Simulation summary

With r2SCAN meta-GGA, we obtain for Sr3AsCl3 (Pm-3m) a formation energy of -2.4 eV atom⁻¹.
With r2SCAN meta-GGA, we obtain for K2WSe4 (Fd-3m) a formation energy of -0.9 eV atom⁻¹.
Calculations on ScAgP<sub>2</sub>Se<sub>6</sub> (#163) with r2SCAN+D4 yield a formation energy of -0.6 eV atom⁻¹.
Calculations on HfBr3 (P63/mcm) with r2SCAN+rVV10 yield a formation energy of -1.5 eV atom⁻¹.